{"formula": "GaTb4SbS9", "sg": "Aea2, No. 41", "xc": "HSE06", "remark": "4f levels left out", "theoretical bandgap [eV]": 3.13, "experiment": "band gap = 2.44 eV (orthorhombic)"}
{"formula": "Na4Ni3MnO8", "sg": "C2/m", "xc": "HSE06", "theoretical bandgap [eV]": 1.69}
{"formula": "C10H10Cl2Cr2N2O6", "sg": "P2_1/c, No. 14", "xc": "r²SCAN+rVV10", "theoretical bandgap [eV]": 2.81}
{"formula": "Cs2Se4S", "sg": "P-1, No. 2", "xc": "HSE06", "theoretical bandgap [eV]": 1.46}
{"formula": "lithium hydroxide chloride (Li2(OH)Cl)", "sg": "Pnma, No. 62", "xc": "HSE06", "theoretical bandgap [eV]": 6.89}
{"formula": "Na2AcIrH8", "sg": "P-3m1", "xc": "HSE06", "theoretical bandgap [eV]": 3.28}
{"formula": "Au2RhMg", "sg": "P4/mmm, No. 123", "xc": "r2SCAN", "theoretical bandgap [eV]": 0.00}
{"formula": "C14H12N2O4", "sg": "P-1, No. 2", "xc": "HSE06", "theoretical bandgap [eV]": 3.61}
{"formula": "AlMnLi2S4", "sg": "P2/m, No. 10", "xc": "HSE06", "theoretical bandgap [eV]": 0.66}
{"formula": "Ac3YP2N6", "sg": "P-3m1, No. 164", "xc": "HSE06", "theoretical bandgap [eV]": 2.01}
{"formula": "Sr2PuCl8", "sg": "C2/m", "xc": "HSE06", "theoretical bandgap [eV]": 2.40}
{"formula": "Cr4NiZnO8", "sg": "Cm, No. 8", "xc": "HSE06", "theoretical bandgap [eV]": 3.87}